DFT results

Formula  Space group  Case  Method  Remark  Result
Co2NiS4  #141  indium atom occupying a nickel lattice site, on 1 of 4 sublattice sites  SCAN  -  near-Fermi-level density of states (DOS, window half-width ≈ 0.4 eV) 0.483 states/eV per atom
Sc3HfPd4  R-3m  Zr substituting for Hf, 1 in 4  r2SCAN  -  lattice parameter along the a axis 4.669 Å; c-axis lattice parameter 22.99 Å; average of the 8 shortest interatomic distances from the doping site 2.840 Å; volume change per atom 0.131 %
Ba6IrPt  R-3  -  HSE06  -  near-Fermi-level density of states (DOS, window half-width ≈ 0.2 eV) 0.815 states/eV per atom
Hf4TeSe3H4I4  #160  -  r2SCAN+D3(BJ)+SOC  doubtful: it includes the strain energy of another functional's geometry  formation energy referenced to the R3m phases of HfTeHI and HfSeHI 2.641 meV atom⁻¹
LuRbO2  #194  -  r2SCAN+D3(BJ)  -  theoretical minimum direct band gap 4.180 eV
AuAgPd4Cr2  #139  -  PET-OMat-S (machine-learned potential)  -  bulk modulus K 124 GPa
AgPdSr2  #225  (110) face, 13.2 Å thin film  PBEsol  -  surface energy per unit area 0.6 J/m^2
berndtite (SnS2)  #164  nitrogen atom occupying a sulfur lattice site, on 1 of 18 sublattice sites  rev-vdW-DF2  -  substitutional energy 2.9 eV
W2Cr  Cmcm  (001) surface, 6.5 Å film  MS-PBEl  -  near-Fermi-level density of states (DOS, window half-width ≈ 0.2 eV) 0.949 states/eV per atom
InAl2P2As  I-4m2  (100) surface, 8.0 Å film  r2SCAN  -  surface energy per unit area 0.9 J/m^2
Zn5AuNi6  #10  neutral zinc vacancy defect (next to 8 Ni and 4 Zn), 24-atom supercell  optB86b-vdW  -  near-Fermi-level density of states (DOS, window half-width ≈ 0.4 eV) 0.633 states/eV per atom
AlAuTi  #107  (100) face, 8.8 Å thin film  r2SCAN  -  workfunction 3.8 eV
Y8Si3PTe4  #166  hafnium atom occupying an yttrium lattice site (next to 3 Si and 3 Te), on 1 of 16 sublattice sites  r2SCAN  -  substitutional energy 1.4 eV
CuCa2O3  #71  indium atom occupying a copper lattice site, on 1 of 5 sublattice sites  r2SCAN+SOC  doubtful: it includes the strain energy of another functional's geometry  substitutional energy 0.6 eV
Au2In2SnBi  R3m  (11-20) surface, 9.3 Å film  HSEsol  -  theoretical energy gap 0.0 eV
InAg3Ba  -  (100)-oriented film, film thickness ~8 Å  LDA  -  workfunction 3.8 eV